First-principles data

compound	symmetry	method	shear modulus G [GPa]	elastic modulus [GPa]
Ti5TaBi2	P4/mmm	r2SCAN	61	155
Ge3Ir2Te3	R-3	r2SCAN+rVV10	72	177
Na2O	Fm-3m	r2SCAN	35	85
ordered Ta0.8Nb0.2Re	Pm	r2SCAN	113	300
V3O6(AsO4)	P-4m2	r2SCAN+rVV10	40	101
KSc2Sb2	I4/mmm	r2SCAN+rVV10	11	28
olivine-type CaMgGeO4	-	r2SCAN	55	139
AcFeO3	Pm-3m	r2SCAN	99	251
TlIn3(BO3)4	R-3c	r2SCAN+rVV10	70	184
Ni2ZnGe3	C2221	r2SCAN	65	167
Ba2ZnSe3	Pnma	r2SCAN+rVV10	24	61
Mg3HfPd4Cd2	C2/m	PBEsol	37	99
Ta5HgBi2	P4/mmm	r2SCAN	25	66
Hf2CuGe2PS	P4/nmm	r2SCAN	88	218
Ca3Ir2	R-3	r2SCAN	21	55
HfFe	Pm-3m	r2SCAN	85	216